formula, theory, remark, ΔE_rxn (electronic) [eV], reaction free energy at 200 °C with each gas at 1 bar [eV], reaction free energy at 300 °C with each gas at 1 bar [eV], reaction free energy at 400 °C with each gas at 1 bar [eV]
reaction 2 MoOF4(g) + B2H6(g) → Mo(s) + MoO2F2(g) + 2 BF3(g) + 3 H2(g), rev-vdW-DF2, "this method missed its lab check, putting depositions too far uphill", -4.18, -6.21, -6.57, -6.93